DFT results

Formula; Case; Theory; Remark; Isotropic ¹³C hyperfine coupling a [MHz]; Axial ¹³C hyperfine coupling b (A∥ = a + 2b) [MHz]; Net spin on the atom (in its Voronoi cell) [electrons]; Net s spin on the atom (in its PAW sphere) [electrons]; Net p spin on the atom (in its PAW sphere) [electrons]
4H-CSi; Coᵢ, 4H polytype, charge 0, spin 1/2, about Cs symmetry, nucleus: C with 4 Si at 1.82 to 1.99 Å and 1 Co at 1.98 Å, 1.98 Å from the atom with the most spin, mean of 2 alike; HSE06; this charge is never the stable one; 2.74; 5.38; 0.055; 0.002; 0.030